ordered Cd$_{0.75}$Zn$_{0.25}$O [P-43m, #215], hole transport; HSE06 + SOC; maximum S²σ/τ at room temperature: 21 ×10¹⁰ W/(m K² s); maximum S²σ/τ at 600 K: 54 ×10¹⁰ W/(m K² s); maximum S²σ/τ at 900 K: 81 ×10¹⁰ W/(m K² s)
AlRh$_{5}$Sc$_{2}$B$_{2}$ [P4/mbm, #127], hole transport; r²SCAN + SOC (remark: The undoped crystal's own electrons and holes change the coefficient by 10 μV/K or more up to 10²¹ per cm³ at 300 K, up to 10²¹ at 600 K and up to 10²¹ at 900 K, and the second set's often at heavier doping and lower temperature too. Those values hang on the overlap, and on giving electrons and holes the same relaxation time. r2SCAN can close a real gap. HSE06 gives these bands no gap); maximum S²σ/τ at room temperature: 8.5 ×10¹⁰ W/(m K² s); maximum S²σ/τ at 600 K: 15 ×10¹⁰ W/(m K² s); maximum S²σ/τ at 900 K: 14 ×10¹⁰ W/(m K² s)